At the r2SCAN level, a neutral P interstitial in In6P5As (C222) (24-atom cell, from the pure elements) shows a ΔE_f of 2.92 eV. At the PET-MAD-S 1.6 (machine-learned potential) level, ordered GaAs0.8Sb0.2 (Cm, No. 8) shows a lowest optical phonon frequency at Γ (imaginary shown as negative) of 62.96 cm⁻¹.